Calculated properties

orthorhombic ordered Ba0.5Sr0.5ZrO3 in Amm2, +1.5% uniaxial strain parallel to [010] / rigid-ion Morse (force field) (remark: doubtful) / energy relative to the unstrained cell: 2.310 meV/atom / uniaxial stress, positive in tension: 3.384 GPa
Mg3P2 in Pn-3m, +1.5% biaxial strain in the (111) plane / DFT (r2SCAN) / energy relative to the unstrained cell: 4.002 meV/atom / mean in-plane stress, positive in tension: 1.958 GPa
tetragonal ordered Ba0.5Sr0.5TiO3 in I4mm, +3% uniaxial strain parallel to [100] / PET-OMAD-S (machine-learned potential) / energy relative to the unstrained cell: 8.651 meV/atom / uniaxial stress, positive in tension: 7.497 GPa
trigonal ordered Mg0.25Cd0.5Zn0.25O in P3m1, ε_biax = -1.2% in the (10-10) plane / SevenNet-l3i5 (machine-learned potential) / energy relative to the unstrained cell: 1.793 meV/atom / mean in-plane stress, positive in tension: -1.639 GPa